Relaxed structures from a DFT study of these cases:
- the reaction Zr(OiPr)3* + F* + iPrOH(g) → Zr(OiPr)4* + HF(g) at a top Zr atom (originally bonded to 6 F; already out on the surface, 6.4 Å from its lattice site) on fluorinated monoclinic ZrO2(-111), with 18.0 F per nm²
- the reaction Zr(OiPr)4* → Zr vacancy + Zr(OiPr)4(g) at a top Zr atom (originally bonded to 6 F; already out on the surface, 6.4 Å from its lattice site) on fluorinated monoclinic ZrO2(-111), with 18.0 F per nm²
- the reaction Zr* + 4 F* → Zr vacancy + ZrF4(g) at a top Zr atom (originally bonded to 6 F; already out on the surface, 6.4 Å from its lattice site) on fluorinated monoclinic ZrO2(-111), with 18.0 F per nm²
- the reaction Zr* + 4 F* + 4 iPrOH(g) → Zr vacancy + Zr(OiPr)4(g) + 4 HF(g) at a top Zr atom (originally bonded to 6 F; already out on the surface, 6.4 Å from its lattice site) on fluorinated monoclinic ZrO2(-111), with 18.0 F per nm²
- a top Zr atom (originally bonded to 6 F; already out on the surface, 6.4 Å from its lattice site) carrying 3 OiPr (the surface has 3 F fewer) on fluorinated monoclinic ZrO2(-111), with 18.0 F per nm²
- a top Zr atom (originally bonded to 6 F; already out on the surface, 6.4 Å from its lattice site) carrying 4 OiPr (the surface has 4 F fewer) on fluorinated monoclinic ZrO2(-111), with 18.0 F per nm²

They can include metastable forms and reference structures, such as a clean host or a free molecule. Learned potentials proposed many of the starting structures, and made any amorphous part.

A slab (C12F44H28O52Zr36), relaxed in r2SCAN+rVV10 with the first 48 atoms held:
172
Lattice="11.9703 0 0 -4.9808 11.1149 0 0 0 30" pbc="T T F"
F 9.416 1.998 6.005
F 3.769 5.708 6.004
F -1.879 9.416 6
F 6.556 1.361 6.582
F 0.907 5.067 6.582
F 7.224 8.771 6.582
F 2.499 2.951 6.812
F 8.819 6.657 6.812
F 3.168 10.36 6.813
F -0.054 2.424 6.918
F 6.268 6.127 6.92
F 0.618 9.832 6.919
F 1.662 0.015 7.116
F 7.983 3.722 7.116
F 2.332 7.427 7.116
F 10.669 0.321 7.457
F 5.018 4.027 7.457
F -0.633 7.733 7.457
Zr 9.733 2.516 7.792
Zr 4.082 6.221 7.793
Zr -1.568 9.925 7.79
O 4.276 0.652 7.855
O -1.375 4.358 7.854
O 4.945 8.062 7.856
Zr 6.382 0.217 8.083
Zr 0.73 3.923 8.081
Zr 7.05 7.628 8.082
Zr 3.832 2.529 8.253
Zr -1.818 6.235 8.253
Zr 4.502 9.94 8.254
F 8.421 0.907 8.529
F 2.77 4.612 8.528
F -2.88 8.319 8.529
Zr 0.496 0.382 8.725
Zr 6.815 4.087 8.724
Zr 1.165 7.793 8.724
F 1.828 2.098 8.913
F 8.149 5.802 8.914
F 2.499 9.507 8.915
O 5.924 2.207 8.965
O 0.273 5.912 8.964
O 6.593 9.617 8.966
O -0.662 2.122 9.224
O 5.658 5.827 9.225
O 0.008 9.533 9.225
O 8.57 3.279 9.473
O 2.92 6.984 9.473
O -2.73 10.69 9.473
O 3.841 2.964 10.199
O -1.801 6.629 10.198
O 4.519 10.374 10.2
O 6.63 0.236 10.505
O 0.975 3.922 10.507
O 7.342 7.67 10.519
O 0.235 0.274 10.814
O 6.535 4 10.842
O 0.893 7.716 10.838
Zr 5.537 2.022 11.119
Zr -0.085 5.702 11.125
Zr 6.214 9.446 11.162
O 4.231 0.473 11.348
Zr -0.328 2.285 11.346
Zr 6.038 6.081 11.315
O 4.92 7.875 11.262
Zr 0.388 9.78 11.378
O 9.645 1.74 11.515
O -1.363 4.106 11.509
Zr 2.956 7.257 11.523
Zr 8.582 3.556 11.563
O 4.079 5.439 11.557
O -1.568 9.165 11.602
Zr -2.701 10.969 11.554
Zr 8.413 0.151 11.735
Zr 2.745 3.886 11.732
Zr -2.869 7.578 11.729
O 8.12 5.638 12.004
O 1.757 1.948 12.056
O 2.45 9.335 12.065
O 1.69 5.679 12.318
O 7.235 1.96 12.363
O -3.971 9.399 12.407
O -1.149 6.624 12.631
O 4.459 2.947 12.714
O 5.194 10.347 12.7
O -0.413 1.533 13.367
O 6.099 6.413 13.365
O 0.544 10.247 13.453
O 3.361 7.517 13.587
O 8.578 3.743 13.663
O 2.583 0.013 13.753
O 8.151 0.113 13.881
O 2.312 3.689 13.893
O -3.172 7.359 13.862
F 0.867 7.609 13.915
Zr 7.809 5.534 14.15
Zr 1.386 1.751 14.204
Zr 2.29 9.271 14.199
F 0.052 5.047 14.272
F 6.273 3.897 14.393
Zr 10.285 0.173 14.569
Zr 7.646 2.098 14.603
Zr 4.254 3.424 14.612
Zr -1.121 6.866 14.599
F 6.465 8.732 14.612
F 5.534 1.534 14.693
Zr 1.954 5.796 14.747
Zr -3.401 9.286 14.706
O 4.045 5.38 14.827
O -1.354 8.837 14.856
Zr 4.956 7.248 14.978
F -4.612 10.992 15.064
O 9.558 1.894 15.151
F 4.205 9.361 15.195
Zr -0.627 10.772 15.179
F 3.229 1.833 15.465
F -2.455 5.575 15.479
F 0.583 2.38 15.829
F 6.712 6.106 15.752
F 2.64 7.49 15.806
F 1.081 9.621 15.808
F 0.282 6.62 16.061
F -2.458 10.552 16.182
F 7.572 0.739 16.271
F 2.117 4.697 16.329
F -3.636 8.281 16.34
O 7.67 3.2 16.486
H 5.201 4.514 16.608
O 10.328 0.097 16.723
H 4.933 2.66 16.735
F 4.81 0.366 16.913
F 4.943 7.284 16.893
H -0.132 4.388 17.044
H 6.427 9.476 16.971
C 5.308 3.591 17.183
Zr 9.234 1.813 17.362
C 6.75 3.366 17.601
C 6.008 10.255 17.611
H 0.812 0.353 17.663
O 10.507 3.116 17.888
C -0.492 4.14 18.043
H 7.268 5.429 17.967
H 4.129 9.265 18.012
H 4.681 3.724 18.066
H -1.962 5.728 18.071
H 6.738 2.422 18.154
C -4.848 10.967 18.35
H 1.122 2.753 18.364
C 7.252 4.478 18.501
C 5.006 9.622 18.551
C -1.128 5.365 18.674
H -0.389 6.165 18.752
H 1.283 11.028 18.816
C 0.668 3.609 18.863
H 8.258 4.258 18.857
H -4.276 10.245 18.935
H 11.686 0.597 19.035
H 1.426 4.385 18.975
H 5.469 8.762 19.037
O 8.482 1.306 19.062
H 4.697 10.337 19.311
H 6.597 4.575 19.369
H -1.497 5.133 19.677
H 2.396 10.01 19.742
C 1.773 10.904 19.782
H 0.322 3.305 19.855
C 7.594 1.01 20.12
H 6.925 1.879 20.224
H 1.005 10.752 20.544
C 8.375 0.859 21.415
H 4.058 11.109 21.361
H 8.978 1.747 21.604
H 7.693 0.714 22.254

A slab (C12F44H28O52Zr36), relaxed in r2SCAN+rVV10 with the first 48 atoms held:
172
Lattice="11.9703 0 0 -4.9808 11.1149 0 0 0 30" pbc="T T F"
F 9.416 1.998 6.005
F 3.769 5.708 6.004
F -1.879 9.416 6
F 6.556 1.361 6.582
F 0.907 5.067 6.582
F 7.224 8.771 6.582
F 2.499 2.951 6.812
F 8.819 6.657 6.812
F 3.168 10.36 6.813
F -0.054 2.424 6.918
F 6.268 6.127 6.92
F 0.618 9.832 6.919
F 1.662 0.015 7.116
F 7.983 3.722 7.116
F 2.332 7.427 7.116
F 10.669 0.321 7.457
F 5.018 4.027 7.457
F -0.633 7.733 7.457
Zr 9.733 2.516 7.792
Zr 4.082 6.221 7.793
Zr -1.568 9.925 7.79
O 4.276 0.652 7.855
O -1.375 4.358 7.854
O 4.945 8.062 7.856
Zr 6.382 0.217 8.083
Zr 0.73 3.923 8.081
Zr 7.05 7.628 8.082
Zr 3.832 2.529 8.253
Zr -1.818 6.235 8.253
Zr 4.502 9.94 8.254
F 8.421 0.907 8.529
F 2.77 4.612 8.528
F -2.88 8.319 8.529
Zr 0.496 0.382 8.725
Zr 6.815 4.087 8.724
Zr 1.165 7.793 8.724
F 1.828 2.098 8.913
F 8.149 5.802 8.914
F 2.499 9.507 8.915
O 5.924 2.207 8.965
O 0.273 5.912 8.964
O 6.593 9.617 8.966
O -0.662 2.122 9.224
O 5.658 5.827 9.225
O 0.008 9.533 9.225
O 8.57 3.279 9.473
O 2.92 6.984 9.473
O -2.73 10.69 9.473
O 3.833 2.952 10.217
O -1.793 6.624 10.19
O 4.508 10.378 10.2
O 6.623 0.24 10.525
O 0.987 3.908 10.538
O 7.332 7.666 10.501
O 0.24 0.287 10.805
O 6.542 3.999 10.845
O 0.898 7.714 10.838
Zr -0.061 5.687 11.132
Zr 5.515 2.047 11.17
Zr 6.183 9.452 11.155
Zr -0.321 2.289 11.35
Zr 6.042 6.073 11.314
O 4.927 7.869 11.288
Zr 0.406 9.774 11.349
O 4.225 0.471 11.39
O 9.649 1.743 11.498
O -1.361 4.112 11.514
O 4.084 5.44 11.541
Zr 2.96 7.244 11.533
Zr -2.701 10.977 11.521
Zr 8.589 3.552 11.552
O -1.578 9.174 11.598
Zr -2.865 7.568 11.681
Zr 8.416 0.157 11.761
Zr 2.793 3.875 11.812
O 8.128 5.646 12.002
O 1.772 1.934 12.095
O 2.479 9.33 12.063
O 1.702 5.675 12.327
O 7.252 1.955 12.387
O -3.99 9.408 12.353
O -1.146 6.652 12.607
O 5.181 10.364 12.701
O 4.497 2.967 12.77
O -0.425 1.521 13.366
O 6.069 6.322 13.376
O 0.551 10.182 13.401
O 8.567 3.743 13.643
O 3.364 7.501 13.598
O -3.195 7.379 13.836
O -2.461 11.056 13.816
O 8.138 0.123 13.939
F 0.851 7.639 13.917
O 2.306 3.694 13.973
Zr 7.808 5.523 14.146
Zr 1.347 1.805 14.225
Zr 2.307 9.256 14.2
F 0.045 5.101 14.251
F 6.435 8.751 14.517
Zr -3.476 9.296 14.53
Zr 10.278 0.176 14.621
Zr 7.668 2.131 14.608
F 6.331 3.902 14.632
Zr -1.12 6.941 14.565
F 5.55 1.473 14.658
Zr 4.266 3.435 14.825
Zr 1.924 5.803 14.815
O 4.008 5.405 14.937
O -1.442 8.926 14.872
Zr 4.957 7.23 14.988
Zr -0.63 10.821 14.998
O 9.559 1.901 15.164
F 4.217 9.345 15.189
F -4.576 11.031 15.156
F -2.383 5.575 15.338
F 3.19 1.662 15.391
F 6.83 6.338 15.733
F 0.491 2.485 15.792
F 2.533 7.596 15.796
F 1.155 9.9 15.784
F 0.207 6.669 16.07
F 7.415 1.142 16.357
F 1.982 4.758 16.408
F -3.64 8.779 16.371
F 4.789 3.13 16.638
O 10.236 0.095 16.726
O 8.258 3.609 16.691
F 4.878 7.273 16.889
H 6.173 9.377 16.927
F -1.076 10.772 16.85
H 8.459 6.397 17.391
Zr 9.316 1.952 17.456
H 6.121 5.196 17.603
C 5.829 10.17 17.59
H 0.749 0.085 17.678
H -2.046 5.448 17.753
H 1.502 2.473 17.934
C 8.075 4.33 17.948
C 8.882 5.617 18.02
H 3.893 9.29 17.975
H -0.003 4.45 18.128
O -1.118 2.756 18.266
C 6.624 4.554 18.322
H 1.75 10.28 18.331
C 7.015 10.731 18.343
H 6.079 3.62 18.396
C 4.776 9.617 18.521
H 6.244 1.562 18.612
C -0.117 3.6 18.813
H 8.489 3.684 18.751
O 8.251 1.294 18.932
C 1.218 2.881 18.902
H 7.517 9.92 18.872
H 8.851 5.981 19.05
H 5.185 8.748 19.037
H 11.667 0.36 19.071
H 1.99 3.588 19.21
C 6.903 1.067 19.337
H 6.59 5.054 19.293
H 4.483 10.365 19.256
C 1.594 10.701 19.324
H 1.176 2.073 19.635
H 0.544 10.556 19.588
H 2.212 10.157 20.041
H -1.528 4.611 20.109
C -0.574 4.09 20.177
H 0.163 4.774 20.602
C 6.702 1.689 20.708
H 6.954 2.751 20.692
H -0.691 3.241 20.855
H 5.663 1.587 21.026
H 7.343 1.194 21.441

A slab (C12F44H28O52Zr36), relaxed in r2SCAN+rVV10 with the first 48 atoms held:
172
Lattice="11.9703 0 0 -4.9808 11.1149 0 0 0 30" pbc="T T F"
F 9.416 1.998 6.005
F 3.769 5.708 6.004
F -1.879 9.416 6
F 6.556 1.361 6.582
F 0.907 5.067 6.582
F 7.224 8.771 6.582
F 2.499 2.951 6.812
F 8.819 6.657 6.812
F 3.168 10.36 6.813
F -0.054 2.424 6.918
F 6.268 6.127 6.92
F 0.618 9.832 6.919
F 1.662 0.015 7.116
F 7.983 3.722 7.116
F 2.332 7.427 7.116
F 10.669 0.321 7.457
F 5.018 4.027 7.457
F -0.633 7.733 7.457
Zr 9.733 2.516 7.792
Zr 4.082 6.221 7.793
Zr -1.568 9.925 7.79
O 4.276 0.652 7.855
O -1.375 4.358 7.854
O 4.945 8.062 7.856
Zr 6.382 0.217 8.083
Zr 0.73 3.923 8.081
Zr 7.05 7.628 8.082
Zr 3.832 2.529 8.253
Zr -1.818 6.235 8.253
Zr 4.502 9.94 8.254
F 8.421 0.907 8.529
F 2.77 4.612 8.528
F -2.88 8.319 8.529
Zr 0.496 0.382 8.725
Zr 6.815 4.087 8.724
Zr 1.165 7.793 8.724
F 1.828 2.098 8.913
F 8.149 5.802 8.914
F 2.499 9.507 8.915
O 5.924 2.207 8.965
O 0.273 5.912 8.964
O 6.593 9.617 8.966
O -0.662 2.122 9.224
O 5.658 5.827 9.225
O 0.008 9.533 9.225
O 8.57 3.279 9.473
O 2.92 6.984 9.473
O -2.73 10.69 9.473
O 3.838 2.963 10.202
O -1.802 6.628 10.197
O 4.522 10.369 10.199
O 6.627 0.237 10.503
O 0.973 3.919 10.505
O 7.343 7.669 10.521
O 0.237 0.276 10.816
O 6.533 3.999 10.84
O 0.89 7.715 10.837
Zr 5.534 2.024 11.12
Zr -0.084 5.699 11.123
Zr 6.215 9.443 11.16
Zr -0.33 2.284 11.35
Zr 6.034 6.08 11.313
O 4.918 7.873 11.263
O 4.229 0.477 11.352
Zr 0.388 9.782 11.376
O 9.645 1.737 11.509
O -1.364 4.104 11.511
Zr 2.952 7.255 11.525
Zr 8.581 3.552 11.562
O 4.076 5.439 11.555
O -1.568 9.169 11.602
Zr -2.703 10.976 11.559
Zr 8.414 0.149 11.726
Zr 2.742 3.886 11.739
Zr -2.866 7.581 11.725
O 8.12 5.631 12.003
O 1.748 1.956 12.069
O 2.448 9.331 12.062
O 1.686 5.673 12.314
O 7.232 1.964 12.363
O -3.968 9.404 12.409
O -1.153 6.619 12.628
O 4.467 2.962 12.722
O 5.209 10.345 12.696
O -0.428 1.542 13.385
O 6.091 6.402 13.362
O 0.553 10.267 13.449
O 3.356 7.51 13.588
O 8.587 3.726 13.673
O 2.576 0.029 13.758
O 8.169 0.113 13.842
O -3.181 7.359 13.848
O 2.315 3.694 13.907
F 0.868 7.61 13.894
Zr 7.813 5.532 14.134
Zr 1.373 1.767 14.222
Zr 2.282 9.273 14.196
F 0.049 5.054 14.284
F 6.291 3.892 14.446
Zr 10.292 0.145 14.575
Zr 7.649 2.08 14.599
Zr 4.259 3.42 14.623
Zr -1.127 6.873 14.594
F 6.458 8.748 14.617
F 5.522 1.544 14.696
Zr -3.403 9.292 14.692
Zr 1.949 5.798 14.769
O -1.362 8.846 14.811
O 4.045 5.374 14.861
Zr 4.952 7.245 14.977
F -4.604 11.006 15.081
O 9.526 1.825 15.233
F 4.19 9.354 15.175
Zr -0.627 10.772 15.175
F 3.226 1.844 15.489
F -2.466 5.581 15.472
F 6.715 6.118 15.734
F 0.573 2.409 15.845
F 2.651 7.488 15.815
F 1.027 9.548 15.79
F 0.283 6.667 16.047
F 7.487 0.579 16.157
F -2.448 10.537 16.181
F -3.607 8.26 16.317
F 2.079 4.714 16.354
O 7.665 3.061 16.552
H 5.229 4.492 16.637
O 5.342 11.096 16.742
H 4.985 2.65 16.839
F 4.819 0.34 16.916
F 4.965 7.32 16.891
H 6.539 9.444 16.997
H -0.406 4.561 17.13
C 5.35 3.6 17.257
Zr 9.053 1.535 17.425
H 0.797 0.515 17.536
C 6.126 10.231 17.628
C 6.803 3.423 17.665
H 7.351 5.522 17.758
H 4.728 3.773 18.137
C -0.546 4.746 18.192
H 4.365 9.128 18.218
H 1.748 9.737 18.176
O 10.317 2.64 18.32
H -1.459 5.33 18.338
C -4.725 11.032 18.265
H 6.809 2.578 18.362
C 7.363 4.634 18.387
H 0.305 5.33 18.548
H 8.388 4.433 18.701
C 5.24 9.587 18.672
H -4.019 10.348 18.739
H 0.308 2.876 18.762
O 8.055 0.787 18.894
C -0.635 3.42 18.914
H -0.15 0.584 19.029
H 6.032 0.809 19.132
H 5.807 8.799 19.172
H 6.765 4.832 19.279
C 1.742 9.915 19.251
H 4.92 10.316 19.417
C 6.903 0.279 19.544
H 0.783 9.575 19.647
H 2.536 9.328 19.716
C -0.91 3.556 20.401
H 10.123 4.095 20.562
H -0.993 2.575 20.872
H -0.107 4.111 20.888
C 7.014 0.571 21.031
H 7.145 1.64 21.206
H 7.876 0.047 21.451
H 6.117 0.238 21.557

A slab (C12F44H28O52Zr36), relaxed in r2SCAN+rVV10 with the first 48 atoms held:
172
Lattice="11.9703 0 0 -4.9808 11.1149 0 0 0 30" pbc="T T F"
F 9.416 1.998 6.005
F 3.769 5.708 6.004
F -1.879 9.416 6
F 6.556 1.361 6.582
F 0.907 5.067 6.582
F 7.224 8.771 6.582
F 2.499 2.951 6.812
F 8.819 6.657 6.812
F 3.168 10.36 6.813
F -0.054 2.424 6.918
F 6.268 6.127 6.92
F 0.618 9.832 6.919
F 1.662 0.015 7.116
F 7.983 3.722 7.116
F 2.332 7.427 7.116
F 10.669 0.321 7.457
F 5.018 4.027 7.457
F -0.633 7.733 7.457
Zr 9.733 2.516 7.792
Zr 4.082 6.221 7.793
Zr -1.568 9.925 7.79
O 4.276 0.652 7.855
O -1.375 4.358 7.854
O 4.945 8.062 7.856
Zr 6.382 0.217 8.083
Zr 0.73 3.923 8.081
Zr 7.05 7.628 8.082
Zr 3.832 2.529 8.253
Zr -1.818 6.235 8.253
Zr 4.502 9.94 8.254
F 8.421 0.907 8.529
F 2.77 4.612 8.528
F -2.88 8.319 8.529
Zr 0.496 0.382 8.725
Zr 6.815 4.087 8.724
Zr 1.165 7.793 8.724
F 1.828 2.098 8.913
F 8.149 5.802 8.914
F 2.499 9.507 8.915
O 5.924 2.207 8.965
O 0.273 5.912 8.964
O 6.593 9.617 8.966
O -0.662 2.122 9.224
O 5.658 5.827 9.225
O 0.008 9.533 9.225
O 8.57 3.279 9.473
O 2.92 6.984 9.473
O -2.73 10.69 9.473
O 3.835 2.961 10.216
O -1.79 6.621 10.191
O 4.509 10.38 10.198
O 6.624 0.241 10.519
O 0.989 3.912 10.537
O 7.334 7.664 10.499
O 0.24 0.288 10.806
O 6.538 4 10.845
O 0.896 7.713 10.837
Zr -0.062 5.685 11.133
Zr 6.18 9.453 11.148
Zr 5.525 2.045 11.173
Zr -0.322 2.291 11.349
Zr 6.036 6.074 11.307
O 4.922 7.87 11.27
Zr 0.407 9.778 11.342
O 4.22 0.471 11.361
O 9.655 1.741 11.494
O -1.361 4.109 11.522
Zr 2.957 7.252 11.534
Zr -2.7 10.983 11.517
Zr 8.58 3.537 11.568
O 4.082 5.441 11.554
O -1.574 9.173 11.601
Zr -2.861 7.569 11.671
Zr 8.408 0.171 11.766
Zr 2.794 3.871 11.804
O 8.123 5.636 11.997
O 1.765 1.939 12.094
O 2.474 9.336 12.057
O 1.699 5.678 12.338
O -3.988 9.405 12.348
O 7.251 1.965 12.382
O -1.151 6.639 12.612
O 5.199 10.364 12.7
O 4.489 2.936 12.776
O -0.43 1.533 13.386
O 6.068 6.355 13.366
O 0.579 10.264 13.382
O 3.37 7.534 13.593
O 8.58 3.737 13.68
O -3.196 7.374 13.813
O -2.457 11.067 13.792
O 8.169 0.131 13.915
F 0.85 7.664 13.888
O 2.305 3.704 13.969
Zr 7.8 5.537 14.116
Zr 1.348 1.812 14.23
Zr 2.312 9.287 14.198
F 0.029 5.109 14.284
F 6.433 8.782 14.542
Zr -3.462 9.295 14.5
Zr 10.301 0.144 14.617
F 6.319 3.928 14.621
Zr -1.131 6.939 14.568
Zr 7.698 2.144 14.74
F 5.599 1.509 14.81
Zr 4.255 3.458 14.814
Zr 1.927 5.834 14.785
O -1.428 8.934 14.792
O 4.009 5.43 14.907
Zr 4.953 7.249 14.998
Zr -0.632 10.831 14.965
F -4.544 11.024 15.13
F 4.208 9.361 15.21
O 9.597 1.839 15.258
F 3.216 1.661 15.356
F -2.437 5.616 15.412
F 6.832 6.355 15.718
F 2.566 7.592 15.794
F 1.065 9.789 15.757
F 0.567 2.452 15.854
F 0.221 6.74 16.05
F 7.557 0.718 16.318
F -3.548 8.674 16.321
F 1.976 4.798 16.381
O 7.926 3.186 16.645
F 4.624 3.258 16.681
F -1.142 10.751 16.808
O 5.396 11.111 16.767
F 4.909 7.322 16.903
H 6.478 9.375 16.931
H 6.425 4.553 16.991
H 1.003 0.258 17.398
H 8.619 5.715 17.427
Zr 9.207 1.618 17.53
H -0.407 4.887 17.494
C 7.197 4.064 17.574
C 6.171 10.181 17.593
C 8.123 5.103 18.172
H 2.007 9.776 18.181
C -4.578 10.88 18.159
H 6.051 2.372 18.311
O 10.584 2.656 18.337
H 4.366 9.244 18.333
H 0.629 2.817 18.451
H 0.857 11.07 18.529
C -0.247 4.76 18.563
C 6.54 3.268 18.685
C 5.33 9.588 18.702
H -3.947 10.145 18.662
H 8.881 4.622 18.791
H 0.717 5.205 18.812
H 7.528 5.763 18.808
H 0.096 0.517 18.888
C -0.251 3.284 18.909
O 8.359 0.791 19.037
C 1.538 10.347 18.982
H -1.029 5.293 19.108
H 5.857 8.723 19.108
H 5.776 3.891 19.156
H 7.268 2.991 19.447
H 5.182 10.314 19.501
H 0.949 9.66 19.594
C 2.578 11.048 19.836
H 3.254 10.295 20.259
C -0.249 3.04 20.408
H 6.158 1.381 20.639
H -0.245 1.973 20.636
H -1.14 3.484 20.859
H 0.632 3.495 20.866
C 6.939 0.706 20.989
H 7.698 1.286 21.516
H 6.489 0.006 21.696

A slab (C12F44H28O52Zr36), relaxed in r2SCAN+rVV10 with the first 48 atoms held:
172
Lattice="11.9703 0 0 -4.9808 11.1149 0 0 0 30" pbc="T T F"
F 9.416 1.998 6.005
F 3.769 5.708 6.004
F -1.879 9.416 6
F 6.556 1.361 6.582
F 0.907 5.067 6.582
F 7.224 8.771 6.582
F 2.499 2.951 6.812
F 8.819 6.657 6.812
F 3.168 10.36 6.813
F -0.054 2.424 6.918
F 6.268 6.127 6.92
F 0.618 9.832 6.919
F 1.662 0.015 7.116
F 7.983 3.722 7.116
F 2.332 7.427 7.116
F 10.669 0.321 7.457
F 5.018 4.027 7.457
F -0.633 7.733 7.457
Zr 9.733 2.516 7.792
Zr 4.082 6.221 7.793
Zr -1.568 9.925 7.79
O 4.276 0.652 7.855
O -1.375 4.358 7.854
O 4.945 8.062 7.856
Zr 6.382 0.217 8.083
Zr 0.73 3.923 8.081
Zr 7.05 7.628 8.082
Zr 3.832 2.529 8.253
Zr -1.818 6.235 8.253
Zr 4.502 9.94 8.254
F 8.421 0.907 8.529
F 2.77 4.612 8.528
F -2.88 8.319 8.529
Zr 0.496 0.382 8.725
Zr 6.815 4.087 8.724
Zr 1.165 7.793 8.724
F 1.828 2.098 8.913
F 8.149 5.802 8.914
F 2.499 9.507 8.915
O 5.924 2.207 8.965
O 0.273 5.912 8.964
O 6.593 9.617 8.966
O -0.662 2.122 9.224
O 5.658 5.827 9.225
O 0.008 9.533 9.225
O 8.57 3.279 9.473
O 2.92 6.984 9.473
O -2.73 10.69 9.473
O 3.85 2.964 10.212
O -1.804 6.659 10.196
O 4.526 10.408 10.196
O 6.679 0.246 10.545
O 1.006 3.936 10.538
O 7.335 7.637 10.537
O 0.218 0.305 10.826
O 6.555 4 10.823
O 0.899 7.714 10.845
Zr 5.544 2.026 11.137
Zr 6.221 9.428 11.141
Zr -0.098 5.743 11.161
O 4.905 7.868 11.236
O 4.25 0.461 11.25
Zr -0.253 2.354 11.297
O -1.399 4.149 11.333
Zr 6.03 6.075 11.332
Zr 0.392 9.789 11.36
Zr 8.626 3.548 11.478
Zr 2.958 7.248 11.537
Zr -2.692 10.995 11.545
O 9.748 1.748 11.647
O 4.082 5.428 11.602
O -1.558 9.162 11.602
Zr 8.452 0.139 11.779
Zr 2.786 3.844 11.814
Zr -2.84 7.588 11.764
O 1.752 1.913 12.078
O 8.1 5.571 12.078
O 2.446 9.324 12.083
O -3.968 9.404 12.334
O 7.342 1.997 12.367
O 1.671 5.671 12.358
O 4.541 2.859 12.734
O -1.18 6.614 12.677
O 5.132 10.27 12.679
F -0.203 2.701 13.385
O 6.059 6.492 13.38
O 0.499 10.231 13.431
O 2.741 0.054 13.632
O 3.305 7.474 13.627
F 8.905 3.738 13.694
O 2.453 3.73 13.934
O -3.24 7.466 13.886
O 8.11 0.049 13.992
Zr 7.702 5.577 14.148
F 0.765 7.604 14.08
O 0.201 0.143 14.198
Zr 2.179 9.219 14.207
Zr 1.469 1.751 14.325
O 6.55 3.874 14.376
F -0.003 5.243 14.535
Zr 7.62 2.064 14.562
F 6.279 8.853 14.571
Zr -3.546 9.502 14.588
Zr 4.572 3.452 14.712
Zr 2.006 5.723 14.675
Zr -1.25 7.006 14.733
Zr 5.282 10.887 14.674
F 9.735 1.723 14.911
O -1.485 9.018 14.948
O 4.108 5.378 14.994
Zr 4.892 7.225 15.121
Zr -0.68 10.893 15.107
O 5.83 1.398 15.153
F 3.36 1.844 15.326
F 4.007 9.277 15.342
F 9.369 5.585 15.448
F 6.724 6.293 15.784
F 2.511 7.411 15.845
F 1.084 9.789 15.835
F 0.667 2.328 15.95
F -2.831 10.986 15.927
F -3.854 8.628 16.279
F 1.863 4.86 16.366
F -0.359 6.957 16.446
H 9.586 3.503 16.493
F 5.778 10.707 16.525
O 7.815 2.449 16.599
F 4.999 3.334 16.711
F 4.912 7.417 17.01
O 4.455 0.317 17.166
C 8.915 3.17 17.286
H 7.699 4.973 17.381
Zr 6.084 1.597 17.599
H 9.997 1.336 17.699
H -2.145 9.21 17.671
H 2.844 8.748 17.818
C 8.329 4.356 18.018
H -0.429 8.934 18.048
H 1.801 0.398 18.107
C 9.659 2.236 18.209
O 7.091 0.147 18.335
H 9.142 4.981 18.393
C -1.335 9.456 18.358
H 4.247 9.68 18.369
C -1.111 10.949 18.425
H 10.539 2.759 18.589
H 2.836 1.712 18.689
H 3.698 4.329 18.665
C 3.309 9.218 18.683
C 2.632 0.642 18.765
H 7.734 4.019 18.869
H 5.226 5.155 18.985
H 9.031 1.952 19.055
H 4.634 0.033 19.189
O 5.611 2.498 19.214
H -1.618 9.092 19.348
C 2.387 10.247 19.293
C 4.414 4.587 19.445
H 3.541 8.43 19.403
H 1.427 9.77 19.537
H 2.337 0.423 19.794
C 4.952 3.349 20.142
H 3.913 5.232 20.17
H 8.936 0.149 20.373
H 4.113 2.77 20.552
C 2.952 10.874 20.556
H 7.295 0.575 20.901
H 6.74 4.29 20.903
C 5.907 3.689 21.273
H 3.019 10.126 21.348
H 6.307 2.783 21.73
H 5.389 4.265 22.041
